Simulation summary

formula & space group & method & E_f [eV atom⁻¹] \\
\hline
Ra2HgWO6 & Fm-3m & DFT-HSE06 & -2.13 \\
Ni2BeSi & Fm-3m & DFT-PBE & -0.52 \\
AlSiCN & R3m & DFT-r2SCAN & -0.93 \\
rubidium tetrachloroplatinate & P4/mmm & DFT-r2SCAN & -1.59 \\